HSE06 hybrid DFT gives a (1 1 0) slab of FeP₄Ru (#10) (slab thickness = 9.7 Å) an E_vac − E_VBM of 5.10 eV.
HISS gives a (0 1 0) slab of AgF₄Sc (#14) (slab thickness = 12.9 Å) an E_vac − E_VBM of 8.42 eV.
r2SCAN meta-GGA predicts that a (0 1 0) slab of monoclinic Cu₂S₃Si (#9) (slab thickness = 11.0 Å) has an E_vac − E_VBM of 5.43 eV.
HISS+SOC gives a (112̄0) slab of MgPb₄S₂Se₃ (#160) (slab thickness = 8.3 Å) (remark: doubtful: the cells may differ in a second way, such as a distortion that only some of them made, so their differences needn't come from the stated change) an E_vac − E_VBM of 5.43 eV.
HSE06 hybrid DFT predicts that an ultrathin sheet of Br₂Pb₂S (#63) (2-layer-thick film) has an E_vac − E_VBM of 5.75 eV.
r2SCAN meta-GGA gives a (112̄0) slab of CdCl₆SbTl (#149) (slab thickness = 13.7 Å) an E_vac − E_VBM of 6.86 eV.
r2SCAN meta-GGA gives a (1 0 0) slab of As₂Ga₃In₂Sb₃ (#44) (slab thickness = 8.6 Å) an E_vac − E_VBM of 4.75 eV.
HSE06 hybrid DFT gives a (101̄0) slab of InSbSe₂ (#166) (slab thickness = 7.2 Å) an E_vac − E_VBM of 4.85 eV.
mBEEF predicts that an ultrathin sheet of InNbO₃ (#148) (1 monolayer) has an E_vac − E_VBM of 6.04 eV.
When SiO2 (amorphous) is measured, the ionisation energy is 9.4 eV. HSE06 hybrid DFT gives the (100) surface of stishovite (SiO2) (P42/mnm) (8.4 Å film) an E_vac − E_VBM of 9.97 eV.
HISS+SOC gives a (0 1 0) slab of ordered InP₀.₅Sb₀.₅ (#8) (slab thickness = 4.4 Å) an E_vac − E_VBM of 5.63 eV.
HSE06 hybrid DFT predicts that an ultrathin sheet of GeS₂Se₂Sn (#11) (2-layer-thick film) has an E_vac − E_VBM of 6.38 eV.